Computed values

DFT (r2SCAN) predicts that Ra2IrH4 (space group I4/mmm, No. 139) has a r2SCAN square-wire resistivity ρ (w = 8 nm, T = 300 K) of 39.4 μΩ-cm. DFT (r2SCAN) gives CaNiCuP2 (space group I-4m2) a r2SCAN square-wire resistivity ρ (w = 8 nm, T = 300 K) of 31.7 μΩ-cm. DFT (r2SCAN) gives Sc3PbC (space group Pm-3m, No. 221) a r2SCAN square-wire resistivity ρ (w = 8 nm, T = 300 K) of 56.5 μΩ-cm. DFT (r2SCAN) gives Ti5Sn3S (space group P6_3/mcm, No. 193) a r2SCAN square-wire resistivity ρ (w = 8 nm, T = 300 K) of 60.3 μΩ-cm.